Computed values

At the DFT-HSE06 level, Li1 Na1 O4 Sc2 in #166 shows a calculated energy gap of 5.78 eV.